Simulation summary

amorphous InGaZnO4, O atom (bonded to 2 In, 1 Ga and 1 Zn; 3.98 Å from the defect) at interstitial H (charge +1; as a hydroxyl; nearest metals Zn at 2.2 Å, In at 2.6 Å, Ga at 2.7 Å, In at 2.8 Å and Ga at 2.9 Å) by r2SCAN (remark: such values missed their lab check; a learned potential made the glass) → ¹⁷O NMR quadrupolar coupling parameter C_Q 3.05 MHz, quadrupole asymmetry parameter η 0.77
amorphous indium gallium oxide with an atomic In:Ga ratio of 3:1, O atom (bonded to 3 In; to 4 In without the defect; 3.52 Å from the defect) at interstitial H (charge -1; as H on metal; nearest metals In at 1.9 Å, In at 2.0 Å, Ga at 3.0 Å, In at 3.1 Å and In at 3.4 Å) by r2SCAN (remark: such values missed their lab check; a learned potential made the glass; usually not the lowest form at this charge; includes a lasting rearrangement of the glass) → ¹⁷O NMR quadrupolar coupling parameter C_Q -3.50 MHz, quadrupole asymmetry parameter η 0.77
amorphous In-Ga-Zn-O (In:Ga:Zn = 5:1:3), O atom (bonded to 2 In and 2 Zn; to 3 In and 2 Zn without the defect; 2.65 Å from the defect) at an O vacancy holding one H (charge +1; as H on metal; the missing O was bonded to 3 In and 1 Zn; nearest metals In at 2.0 Å, In at 2.4 Å, In at 2.5 Å, Zn at 2.9 Å and In at 3.4 Å) by LAK on r²SCAN geometries (remark: such values missed their lab check; a learned potential made the glass; the structure isn't a minimum in HSE06) → ¹⁷O NMR quadrupolar coupling parameter C_Q -1.78 MHz
amorphous In-Ga-Zn-O (In:Ga:Zn = 3:1:2), O atom (bonded to 2 In and 1 Zn at 2.01 to 2.14 Å), quenched, defect-free, sample ID 7 by LAK on r²SCAN geometries (remark: such values missed their lab check; a learned potential made the glass; the sign means little, as η is near 1) → ¹⁷O NMR quadrupolar coupling parameter C_Q -2.98 MHz
amorphous indium gallium oxide with an atomic In:Ga ratio of 1:2, O atom (bonded to 1 In and 3 Ga; 3.93 Å from the defect) at interstitial H (charge +1; as a hydroxyl; nearest metals Ga at 2.5 Å, Ga at 2.6 Å, In at 2.7 Å, Ga at 2.7 Å and In at 2.9 Å) by LAK on r²SCAN geometries (remark: such values missed their lab check; a learned potential made the glass; includes a lasting rearrangement of the glass) → ¹⁷O NMR quadrupolar coupling parameter C_Q 3.38 MHz
amorphous In-Ga-Zn-O (In:Ga:Zn = 1:1:2), O atom (bonded to 1 In and 2 Ga; 3.64 Å from the defect) at interstitial H (charge +1; as a hydroxyl; nearest metals Zn at 2.6 Å, In at 2.6 Å, In at 2.8 Å, Zn at 2.8 Å and Ga at 3.0 Å) by HSE06 on r²SCAN geometries (remark: such values missed their lab check; a learned potential made the glass) → ¹⁷O NMR quadrupolar coupling parameter C_Q 5.11 MHz
amorphous In-Ga-Zn-O (In:Ga:Zn = 1:2:1), O atom (bonded to 1 In and 3 Zn; 3.43 Å from the defect) at an O vacancy (charge +2; the missing O was bonded to 2 Ga and 1 Zn; nearest metals Zn at 2.2 Å, Ga at 2.3 Å, Ga at 2.3 Å, Ga at 3.0 Å and Ga at 3.2 Å) by LAK on r²SCAN geometries (remark: such values missed their lab check; a learned potential made the glass) → ¹⁷O NMR quadrupolar coupling parameter C_Q 1.25 MHz
amorphous gallium zinc oxide with an atomic Ga:Zn ratio of 1:1, O atom (bonded to 2 Ga and 2 Zn at 1.85 to 2.12 Å), quenched, defect-free, sample ID 2 by HSE06 on r²SCAN geometries (remark: such values missed their lab check; a learned potential made the glass) → ¹⁷O NMR quadrupolar coupling parameter C_Q 2.37 MHz
amorphous indium gallium oxide with an atomic In:Ga ratio of 1:5, O atom (bonded to 3 Ga; 3.85 Å from the defect) (the higher in coupling of 2 such) at interstitial H (charge +1; as a hydroxyl; nearest metals Ga at 2.4 Å, Ga at 2.6 Å, In at 2.7 Å, Ga at 2.9 Å and Ga at 3.6 Å) by HSE06 on r²SCAN geometries (remark: such values missed their lab check; a learned potential made the glass) → ¹⁷O NMR quadrupolar coupling parameter C_Q 6.42 MHz